First-principles data

| Formula | Symmetry | Case | Theory | Remark | Result |
|---|---|---|---|---|---|
| B2NP | P3m1 | [0001] axis strained uniaxially by +1% | GFN1-xTB (tight binding) | - | lowest optical phonon at the zone centre (negative if imaginary) 270.3 cm⁻¹ |
| InGaSeTe | R3m | (0001)-plane biaxial strain: +2.4%, cell clamped out of plane | HSE06@PBE | doubtful: the gap is so narrow that the bands may be crossed or inverted | calculated smallest direct gap 0.154 eV |